Within GGA-PBEsol, Al2TeS [Fmmm] (on the lattice of In2TeS) is found to have a calculated band gap of 0.0 eV.

ordered InTe₀.₅Se₀.₂₅S₀.₂₅ [P3m1, no. 156] ([0001], [11̄00] shear strain component = +6.75%) was studied in PBE+D3(BJ), where its mean distance to the nearest neighbour equals 2.725 Å, its shortest distance from S to its first shell of neighbours equals 2.606 Å and its longest distance from S to its first shell of neighbours equals 2.608 Å.

wurtzite CdTe [No. 186] (uniaxially strained by -0.5% along [1$\bar{1}$00]) was studied in GGA-PBEsol, where its mean transverse strain equals 0.166 %.

Within GGA-PBEsol, Al$_3$As$_2$Sb [No. 156] ((10$\bar{1}$0) in-plane biaxial strain of +0.5%) is found to have a volume of 25 Å³ per atom.